r2SCAN+rVV10 gives a neutral S atom on C's site in 4H-SiC(112̄0):H surface (1.07 nm² cell) (remark: this method missed its lab check) a segregation energy from the fifth atomic layer to the second atomic layer (negative if favourable) of -0.87 eV and a segregation energy, L5 → L3, negative if favored of -0.03 eV.